At the harmonic transition-state theory on r2SCAN+rVV10//rev-vdW-DF2 level, the reaction Hf(N(CH3)2)3(NH2)* → Hf(N(CH3)2)3(NH)* + H* on Hf/N-terminated HfN(100) (remark: the same calculation in rev-vdW-DF2 missed its lab check on barriers) shows a log10 of the forward rate constant in s⁻¹ (200 °C) of 1.3, a log10 of the forward rate constant in s⁻¹ (300 °C) of 3.4, a log10 of the forward rate constant in s⁻¹ (400 °C) of 4.9 and a log10 of the backward rate constant in s⁻¹ (300 °C, per site at unit coverages) of -4.7.

According to harmonic transition-state theory on rev-vdW-DF2, the surface reaction SiH4(ads) + F(ads) → SiH3(ads) + HF(ads) on Ru(0001) bearing 11.8 preadsorbed F per nm² (1.02 nm² cell) (remark: this method missed its lab check on clean surfaces' barriers; the barrier may be too high, as the path starts above the reactants' lowest state; only an estimate, as no saddle converged) has a log10 of the forward rate constant in s⁻¹ (200 °C, per site at unit coverages) of -3.1, a log10 of the forward rate constant in s⁻¹ (300 °C, per site at unit coverages) of -0.3 and a log10 of the forward rate constant in s⁻¹ (400 °C, per site at unit coverages) of 1.8.

At the harmonic transition-state theory on rev-vdW-DF2 level, the reaction Rh(EtCp)(cod)* → Rh(cyclo[C(CHCH3)CHCHCHCH])(cod)* + H* on Rh(211) (cod: 1,5-cyclooctadiene) (remark: this method missed its lab check on barriers; an adsorbate's ring lies on the surface, and has nearly left its metal) shows a log10 of the forward rate constant in s⁻¹ (200 °C) of 8.4, a log10 of the forward rate constant in s⁻¹ (300 °C) of 9.2 and a log10 of the forward rate constant in s⁻¹ (400 °C) of 9.7.

At the harmonic transition-state theory on r2SCAN+rVV10//rev-vdW-DF2 level, the transfer of one H atom from adsorbed Cp to the Ir(100) surface to leave adsorbed cyclo[CCHCHCHCH] (remark: the same calculation in rev-vdW-DF2 missed its lab check on barriers) shows a log10 of the forward rate constant in s⁻¹ (200 °C) of 0.8, a log10 of the forward rate constant in s⁻¹ (300 °C) of 3.0, a log10 of the forward rate constant in s⁻¹ (400 °C) of 4.6 and a log10 of the backward rate constant in s⁻¹ (300 °C, per site at unit coverages) of 6.3.

At the harmonic transition-state theory on rev-vdW-DF2 level, the reaction Ru(dmbd)(CO)* → Ru(dmbd)* + CO* on Al/Ru-terminated RuAl(110) (dmbd: 2,3-dimethylbutadiene) (remark: this method missed its lab check on barriers) shows a log10 of the forward rate constant in s⁻¹ (200 °C) of 9.8, a log10 of the forward rate constant in s⁻¹ (300 °C) of 10.6, a log10 of the forward rate constant in s⁻¹ (400 °C) of 11.0 and a log10 of the backward rate constant in s⁻¹ (300 °C, per site at unit coverages) of 8.2.

According to harmonic transition-state theory on optB88-vdW//rev-vdW-DF2, (CH3)3CN ligand loss, Mo((CH3)3CN)2(N(CH3)2)2(ads) → Mo((CH3)3CN)(N(CH3)2)2(ads) + (CH3)3CN(ads), on Mo(321) with 7.8 O atoms/nm² preadsorbed (1.67 nm² cell) (remark: the same calculation in rev-vdW-DF2 missed its lab check on clean surfaces' barriers; the layer rearranges into a higher form than its reference, and a lower one may exist; it may split as it lands; may be too fast, as any rise to the separated fragments isn't counted) has a log10 of the forward rate constant in s⁻¹ (200 °C) of 8.7, a log10 of the forward rate constant in s⁻¹ (300 °C) of 9.6 and a log10 of the forward rate constant in s⁻¹ (400 °C) of 10.3.

At the harmonic transition-state theory on optB88-vdW//rev-vdW-DF2 level, the reaction Cu(P(CH3)3)(Cp)* + H* → Cu(P(CH3)3)* + CpH* on Al-terminated θ-CuAl2(001) precovered with 16.4 H per nm² (1.83 nm² cell) (remark: the same calculation in rev-vdW-DF2 missed its lab check on clean surfaces' barriers; the surface itself rearranges; the layer rearranges into a higher form than its reference, and a lower one may exist; the barrier may be too high, as the path starts above the reactants' lowest state; may include a further rebuilding of the surface; DFT didn't follow the whole path; may be too fast, as any rise to the separated fragments isn't counted) shows a log10 of the forward rate constant in s⁻¹ (200 °C, per site at unit coverages) of 5.8, a log10 of the forward rate constant in s⁻¹ (300 °C, per site at unit coverages) of 7.3 and a log10 of the forward rate constant in s⁻¹ (400 °C, per site at unit coverages) of 8.3.

At the harmonic transition-state theory on RPBE//rev-vdW-DF2 level, the reaction Ni(CO)4* → Ni(CO)3* + CO* on Ni/Si-terminated NiSi(111) precovered with 5.2 Cl per nm² (1.16 nm² cell) (remark: an adsorbed state may be short-lived; the barrier may be far too high, as the path may not begin at the reactant's lowest pose; the layer rearranges into a higher form than its reference, and a lower one may exist; the search may have missed a lower arrangement of the layer; the barrier may be far too high, as the top wasn't joined to the reactant; no saddle, as the path falls straight to the products; may be too fast, as any rise to the separated fragments isn't counted; the reactant is unbound in this method, so this means little) shows a log10 of the forward rate constant in s⁻¹ (200 °C) of -10.3, a log10 of the forward rate constant in s⁻¹ (300 °C) of -6.6 and a log10 of the forward rate constant in s⁻¹ (400 °C) of -4.0.

According to harmonic transition-state theory on optB88-vdW//rev-vdW-DF2, the elementary step Al(CH3)3Cl* + * → Al(CH3)2Cl* + CH3* on Al-terminated NiAl(100) (remark: the same calculation in rev-vdW-DF2 missed its lab check on barriers; a bond is so stretched that an adsorbate may be little more than its pieces) has a log10 of the forward rate constant in s⁻¹ (200 °C) of 11.1, a log10 of the forward rate constant in s⁻¹ (300 °C) of 11.3 and a log10 of the forward rate constant in s⁻¹ (400 °C) of 11.4.